DFT results

When a hydroxyl's H at interstitial H (charge +1) in amorphous In-Ga-Zn oxide (In:Ga:Zn = 5:1:6) is calculated with LAK on r2SCAN geometries (remark: such values missed their lab check, which had only other elements; a learned potential made the glass; some sites aren't minima in HSE06; some sites include a lasting rearrangement of the glass), the ²H nuclear quadrupole coupling constant C_Q for H on O coordinated to 1 In and 2 Zn (mean absolute value, 8 sites) is 0.228 MHz.